Compound  System  Method  Remark  Result
Si substituting for Ti at the coincidence interface of C54 TiSi2(001) with bcc Ta(110)  one antisite atom per 1.18 nm², matched at 6:15 surface cells, rotated by 10.7°, Ta strained by 1.6% and 0.2%, with a the shortest axis and c the longest  r²SCAN  not checked against measurements; an idealized interface, with no sites tried inside the Ta; the conductor would break within itself first  free-surface segregation energy of an antisite atom from a substitutional site in bulk TiSi₂ to the TiSi₂ fracture surface (negative if bound) -3.62 eV
Cl substituting for Si at the coincidence interface of C54 TiSi2(001) with Ti-terminated TiN(111)  one solute per 1.38 nm² of interface, 7:19 surface-cell match, rotation angle 4.2°, TiN under -3.1% and -3.6% in-plane strain, a shortest, c longest  r²SCAN  not checked against measurements; an idealized interface, with no sites tried inside the TiN; may not be fully relaxed; the host has moments that may be an artifact; the interface was relaxed in a higher electronic state; the fracture surfaces are metastable; the conductor would break within itself first  FS segregation energy on the TiN side of the fracture with respect to substitutional solute in bulk TiSi₂ (negative favors segregation) -4.36 eV